Calculated properties

With PBEsol, we obtain for neutral antisite Nb on the Mo sublattice (Nb_Mo) (next to 6 Se) in a sheet of Mo4NbSSe9 (supercell size: 30 atoms) a density of states within about 0.4 eV of the Fermi level of 0.532 states/eV per atom.
With PBEsol, we obtain for a neutral Br monovacancy (V_Br) in cubic potassium hexabromoiridate(IV) (supercell size: 36 atoms) a density of states within about 0.4 eV of the Fermi level of 0.678 states/eV per atom.
Calculations on an Al-for-B substitution (Al_B) in yttrium hexaboride (Pm-3m, cubic) (1 out of 24) with r2SCAN+SOC yield a density of states within about 0.4 eV of the Fermi level of 0.132 states/eV per atom.
With PBEsol, we obtain for a Br-for-O substitution (Br_O) (site 1 of 3) in Cu3Sr2O5 (Cmmm, orthorhombic) (x_Br = 10%) a density of states within about 0.4 eV of the Fermi level of 0.215 states/eV per atom.
Calculations on NiIr3Si2 (P-4m2, tetragonal) with HSE06 yield a density of states within about 0.4 eV of the Fermi level of 0.407 states/eV per atom.
Calculations on AgRhPd (P2/m, monoclinic) with HSE06 yield a density of states within about 0.4 eV of the Fermi level of 0.780 states/eV per atom.
With r2SCAN+rVV10, we obtain for Nb3Ti5C8 (R3m) a density of states within about 0.4 eV of the Fermi level of 0.252 states/eV per atom.
Calculations on a neutral Na interstitial (Na_i) in WNaCs2F6 (Fm-3m, cubic) (supercell size: 30 atoms) with rev-vdW-DF2 (remark: doubtful: the average over energy may be far from the value at the Fermi level itself, and can even change the other way) yield a density of states within about 0.4 eV of the Fermi level of 0.778 states/eV per atom.
With r2SCAN, we obtain for a neutral Al monovacancy (V_Al) (12-fold site) in Al5CoNb (P4/mmm, tetragonal) (supercell size: 28 atoms) a density of states within about 0.4 eV of the Fermi level of 0.377 states/eV per atom.
With PBEsol, we obtain for a Co-for-Ni substitution (Co_Ni) in B2 MnNi (Pm-3m, cubic) (1 out of 16) a density of states within about 0.4 eV of the Fermi level of 0.789 states/eV per atom, a spin polarisation near the Fermi level of -34.20 %, a net spin moment of the cell of 69.66 μB and a largest spin moment on one atom of 3.438 μB.
With mTASK, we obtain for ZrSb (Cmcm) a density of states within about 0.4 eV of the Fermi level of 0.496 states/eV per atom.
With r2SCAN+SOC, we obtain for an In-for-Sn substitution (In_Sn) (site 1 of 2) in Sn3AgPd12 (P4/mmm, tetragonal) (1 out of 6) a density of states within about 0.4 eV of the Fermi level of 0.674 states/eV per atom.
Calculations on a neutral Cu monovacancy (V_Cu) in PtCuSb (F-43m, cubic) (supercell size: 24 atoms) with PBEsol yield a density of states within about 0.4 eV of the Fermi level of 0.497 states/eV per atom.
Calculations on a Bi-for-Ge substitution (Bi_Ge) (next to 4 Mo and 2 Ni) in MoNi2Ge3 (Pmc2_1, orthorhombic) (1 out of 12) with r2SCAN+SOC yield a density of states within about 0.4 eV of the Fermi level of 0.339 states/eV per atom.
With optPBE-vdW, we obtain for Zn3Ga3Al (R-3) a density of states within about 0.4 eV of the Fermi level of 0.302 states/eV per atom.
With PBEsol, we obtain for Al substituting for Fe in FeV2O4 (Fd-3m) (1 in 4) a density of states within about 0.4 eV of the Fermi level of 0.760 states/eV per atom, a spin polarisation near the Fermi level of 76.27 %, a net spin moment of the cell of 4.476 μB and a largest spin moment on one atom of 3.102 μB.
With PBEsol, we obtain for a Fe-for-vanadium substitution (Fe_V) in GaV2C MAX phase (x_Fe = 25%) a density of states within about 0.4 eV of the Fermi level of 0.616 states/eV per atom, a spin polarisation near the Fermi level of -17.60 %, a net spin moment of the cell of 1.723 μB and a largest spin moment on one atom of 1.342 μB.
With GAM, we obtain for Ga2LiSc2 (P4/mbm, tetragonal) (remark: doubtful: it relaxed to a cell whose proportions differ from the given one's by over 8%) a density of states within about 0.4 eV of the Fermi level of 0.730 states/eV per atom.
Calculations on a Mo-for-W substitution (Mo_W) in Rh9WSc2 (P4/mmm, tetragonal) (1 out of 4) with r2SCAN yield a density of states within about 0.4 eV of the Fermi level of 0.817 states/eV per atom.
Calculations on Sr substituting for Ca in CaMgAl4 (F-43m) (1 in 8) with OFR2 (remark: doubtful) yield a density of states within about 0.4 eV of the Fermi level of 0.520 states/eV per atom.
Calculations on ZnFe2Hf2 (P4/mbm, tetragonal) with HSE06 yield a density of states within about 0.4 eV of the Fermi level of 0.585 states/eV per atom, a spin polarisation near the Fermi level of 10.62 % and a largest spin moment on one atom of 2.686 μB.
With HSE06, we obtain for a Sb-for-Ir substitution (Sb_Ir) in Al3Ir (P6_3/mmc, hexagonal) (x_Sb = 12.5%) a density of states within about 0.4 eV of the Fermi level of 0.176 states/eV per atom.
With r2SCAN+SOC, we obtain for neutral antisite Sc on the Sn sublattice (Sc_Sn) in Sn3Sc10Sb3 (P-62m, hexagonal) (supercell size: 32 atoms) a density of states within about 0.4 eV of the Fermi level of 0.894 states/eV per atom.
Calculations on Nb3Se2 (I4/mmm) with MS-B86bl yield a density of states within about 0.4 eV of the Fermi level of 0.509 states/eV per atom.
Calculations on NbMoSe4 (Pmma, orthorhombic) with BEEF-vdW yield a density of states within about 0.4 eV of the Fermi level of 0.603 states/eV per atom.
With rev-vdW-DF2, we obtain for a neutral Zn interstitial (Zn_i) in Zn2Pt2La (P4/mmm, tetragonal) (supercell size: 30 atoms) a density of states within about 0.4 eV of the Fermi level of 0.468 states/eV per atom.
With LDA, we obtain for a Ce-for-Ti substitution (Ce_Ti) in rocksalt titanium carbide (1 out of 16) a density of states within about 0.4 eV of the Fermi level of 0.214 states/eV per atom.
Calculations on the neutral B interstitial (B_i) in Al3Co (Cmcm, orthorhombic) (supercell size: 24 atoms) with HSE06 yield a density of states within about 0.4 eV of the Fermi level of 0.242 states/eV per atom.
With N12, we obtain for a neutral Zn monovacancy (V_Zn) in ZnAu2Ni (P4/mmm, tetragonal) (supercell size: 32 atoms) (remark: doubtful) a density of states within about 0.4 eV of the Fermi level of 0.473 states/eV per atom.
With HSE06, we obtain for an In-for-Pd substitution (In_Pd) in PdRhSrP2 (I-4m2, tetragonal) (1 out of 5) a density of states within about 0.4 eV of the Fermi level of 0.383 states/eV per atom.
Calculations on Si substituting for In in α′-Ag3In (Pm-3m) (1 in 8) with r2SCAN+D3(BJ)-ATM (remark: doubtful) yield a density of states within about 0.4 eV of the Fermi level of 0.308 states/eV per atom.
Calculations on a neutral N interstitial (N_i) in NbZrHf2N4 (I-4m2, tetragonal) (supercell size: 32 atoms) with PBEsol yield a density of states within about 0.4 eV of the Fermi level of 0.335 states/eV per atom.